Q: What does RPBE on r2SCAN+rVV10 geometries give for one In atom on a substrate-free 1H-MoSe2 single layer with an isolated Se vacancy in the upper atomic plane of Se (remark: the same calculation in r2SCAN+rVV10 missed its lab check)?
A: The binding energy (at its deepest site, against the free atom, positive if bound) is 1.70 eV, the energy relative to the free atom (at the transition state for passing through) is 3.97 eV, the energy relative to an adatom on the pristine sheet (at its deepest site) is -1.22 eV and the energy relative to an adatom on the pristine sheet (at the transition state for passing through) is 4.45 eV.

Q: What does rev-vdW-DF2 on r2SCAN+rVV10 geometries give for one iron atom on an unsupported 1T-HfSe2 monolayer with two selenium vacancies, one on each side, at the closest possible distance (remark: the same calculation in r2SCAN+rVV10 missed its lab check; the empty opening is metastable)?
A: The binding energy (at its deepest site, against the free atom, positive if bound) is 4.21 eV, the energy relative to the free atom (at the transition state for passing through) is -3.32 eV, the energy relative to an adatom on the pristine sheet (at its deepest site) is -0.54 eV and the energy relative to an adatom on the pristine sheet (at the transition state for passing through) is 0.35 eV.

Task: estimate the HSE06+rVV10 on r2SCAN+rVV10 geometries result for single gold atom on free-standing graphene with a C monovacancy under a 4% biaxial tensile strain (remark: the same calculation in r2SCAN+rVV10 missed its lab check).
Answer: binding energy (at its deepest site, against the free atom, positive if bound) 3.54 eV, energy relative to the free atom (at the transition state for passing through) -2.40 eV, energy relative to an adatom on the pristine sheet (at its deepest site) -3.16 eV and energy relative to an adatom on the pristine sheet (at the transition state for passing through) -2.02 eV

Task: estimate the HSE06+rVV10 on r2SCAN+rVV10 geometries result for a single K adatom on freestanding graphene with a four-atom hole (one C and its three neighbours) passivated by one H per rim atom (6 rim atoms) (remark: the same calculation in r2SCAN+rVV10 missed its lab check).
Answer: binding energy (at its deepest site, against the free atom, positive if bound) 1.84 eV, energy relative to the free atom (at the transition state for passing through) -0.31 eV, energy relative to an adatom on the pristine sheet (at its deepest site) -0.51 eV and energy relative to an adatom on the pristine sheet (at the transition state for passing through) 1.02 eV

Task: estimate the RPBE on rescaled r2SCAN geometries result for the P-S complex formed by replacing two Cu atoms with one P and one S in Cu (copper) (Fm-3m, no. 225) (separated by 3.69 Å, their lattice sites by 3.57 Å, 4 host atoms adjacent to both, 108-site supercell) (remark: the same calculation in r2SCAN missed its lab check on indium's pairs in Cu and Ag).
Answer: binding energy (positive if they attract) 0.077 eV

Task: estimate the rev-vdW-DF2 on r2SCAN+rVV10 geometries result for one tungsten atom on an unsupported 1T-PtSe2 monolayer with two selenium vacancies, one on each side, at the closest possible distance (remark: the same calculation in r2SCAN+rVV10 missed its lab check; a lower state that displaces an atom of the sheet isn't counted).
Answer: binding energy (at its deepest site, against the free atom, positive if bound) 6.52 eV

Q: What does r2SCAN+rVV10 give for Hf/1T-PtSe2 monolayer with one upper-face Se monovacancy (one Hf atom, no substrate) (remark: this method missed its lab check; a lower state that displaces an atom of the sheet isn't counted)?
A: The binding energy (at its deepest site, against the free atom, positive if bound) is 7.89 eV and the energy relative to bulk Hf (at its deepest site) is -1.21 eV.

Task: estimate the PBEsol on rescaled r2SCAN geometries result for the C-H pair (interstitial C and interstitial H) in CuAl2 (I4/mcm) (θ phase structure, 96-site supercell, 3.86 Å apart, sharing 1 host neighbour, C beside 5 Al, H beside 2 Al) (remark: not checked against measurements).
Answer: binding energy (positive if they attract) 0.135 eV

Task: estimate the RPBE on r2SCAN+rVV10 geometries result for one bismuth atom on an unsupported 1T-TiS2 monolayer with two sulfur vacancies, one on each side, at the closest possible distance (remark: the same calculation in r2SCAN+rVV10 missed its lab check; the empty opening is metastable).
Answer: binding energy (at its deepest site, against the free atom, positive if bound) 1.38 eV, energy relative to the free atom (at the transition state for passing through) 0.18 eV, energy relative to an adatom on the pristine sheet (at its deepest site) -0.37 eV and energy relative to an adatom on the pristine sheet (at the transition state for passing through) 1.18 eV

Task: estimate the r2SCAN+rVV10 result for one Y atom on free-standing graphene with a six-atom hole (one ring) whose 6 rim atoms each carry one H (remark: this method missed its lab check).
Answer: binding energy (at its deepest site, against the free atom, positive if bound) 2.16 eV, energy relative to the free atom (at the transition state for passing through) -1.10 eV, energy relative to bulk Y (at its deepest site) 2.17 eV, energy relative to bulk Y (at the transition state for passing through) 3.24 eV, energy relative to an adatom on the pristine sheet (at its deepest site) -0.41 eV and energy relative to an adatom on the pristine sheet (at the transition state for passing through) 0.65 eV

Task: estimate the RPBE on r2SCAN+rVV10 geometries result for a single Ag atom on free-standing graphene with a three-atom vacancy (remark: the same calculation in r2SCAN+rVV10 missed its lab check).
Answer: binding energy (at its deepest site, against the free atom, positive if bound) 1.66 eV, energy relative to the free atom (at the transition state for passing through) -1.30 eV, energy relative to an adatom on the pristine sheet (at its deepest site) -1.90 eV and energy relative to an adatom on the pristine sheet (at the transition state for passing through) -1.54 eV

Task: estimate the r2SCAN+rVV10 result for one rhodium atom on an unsupported 1T-PtS2 monolayer with two sulfur vacancies, one on each side, at the closest possible distance (remark: this method missed its lab check; the empty opening is metastable).
Answer: binding energy (at its deepest site, against the free atom, positive if bound) 4.87 eV, energy relative to the free atom (at the transition state for passing through) -2.98 eV, energy relative to bulk Rh (at its deepest site) 0.92 eV, energy relative to bulk Rh (at the transition state for passing through) 2.81 eV, energy relative to an adatom on the pristine sheet (at its deepest site) -1.87 eV and energy relative to an adatom on the pristine sheet (at the transition state for passing through) 0.03 eV